Calculated properties

When a sheet of rhombohedral ordered InSe₀.₅S₀.₅ (space group No. 160) (3L) is calculated with PBE+rVV10L (remark: doubtful), the E_vac − E_CBM is 4.58 eV.
When a sheet of monoclinic BiSbSeTe₂ (space group No. 12) (2L) is calculated with LDA, the E_vac − E_CBM is 4.73 eV.
In experiments on GaAs (F-43m), the electron affinity is 4.07 eV (300 K). When the (10-10) surface of wurtzite GaAs (space group P63mc) (10.3 Å film) is calculated with RPBE+D3, the E_vac − E_CBM is 3.57 eV.
We ran BLYP on monoclinic Sc₂GeHfO₇(010) (space group No. 8) (slab thickness = 13.2 Å) and found that its E_vac − E_CBM is 2.65 eV.
When trigonal Sn₃SeTe₂(10-10) (space group No. 164) (slab thickness = 11.3 Å) is calculated with LDA, the E_vac − E_CBM is 4.52 eV.
We ran optB88-vdW on rhombohedral SrHfSbBi(11-20) (space group No. 160) (slab thickness = 4.3 Å) and found that its E_vac − E_CBM is 3.51 eV.
When rhombohedral K₄HgP₂(11-20) (space group No. 166) (slab thickness = 5.6 Å) is calculated with HSE06@PBE, the E_vac − E_CBM is 1.37 eV.
When a sheet of BiSb3Te6 (space group Cm) (2 layers) is calculated with r²SCAN+rVV10, the E_vac − E_CBM is 4.31 eV.
We ran PW91 on trigonal ordered Ga₀.₅Al₀.₅P(11-20) (space group No. 156) (slab thickness = 3.9 Å) and found that its E_vac − E_CBM is 3.66 eV.
We ran GGA-PBE on rhombohedral In₅NP₂As₂(11-20) (space group No. 160) (slab thickness = 4.2 Å) and found that its E_vac − E_CBM is 3.82 eV.
We ran r²SCAN on orthorhombic MgZn₂Te₃(100) (space group No. 44) (slab thickness = 6.5 Å) and found that its E_vac − E_CBM is 3.43 eV.
When the (110) surface of Sb4Se3Te3 (space group P-1) (7.0 Å film) is calculated with GGA-PBEsol, the E_vac − E_CBM is 4.25 eV.